Simulation summary

| formula | space group | case | theory | remark | result |
|---|---|---|---|---|---|
| Pd2AuSn4 | R-3m | - | PET-OMat-S (machine-learned potential) | - | formation energy from the elements -0.38 eV per atom |
| SrPtCu4 | P-6m2 | - | r2SCAN | - | electronic density of states near the Fermi level (within about 0.4 eV) 0.275 states/eV per atom |
| MnSb2O6 | P-31m | (11-20) surface, 10.4 Å film | LDA+U | - | net magnetic moment μ 0.56 μB/atom |
| HfRu2Ge(110) surface | Fm-3m | slab thickness = 8.8 Å | r2SCAN+SOC | - | calculated VBM–CBM gap 0.00 eV |
| Mg3ZrIr4 | P4/mmm | platinum at the iridium position (Pt_{Ir}), site fraction 1/16 | PBEsol | - | electronic density of states near the Fermi level (within about 0.4 eV) 0.366 states/eV per atom |
| MoCo5Pt6(001) surface | Immm | slab thickness = 11.3 Å | PBEsol | - | specific surface energy 2.53 J/m² |
| Au7Zn | Fm-3m | aluminum at the zinc position (Al_{Zn}), site fraction 1/4 | LDA | doubtful: it includes the strain energy of another functional's geometry | energy of substitution -0.56 eV |
| Ti2Nb2In(010) surface | C2/m | slab thickness = 11.1 Å | PBEsol | - | electronic density of states near the Fermi level (within about 0.2 eV) 1.258 states/eV per atom |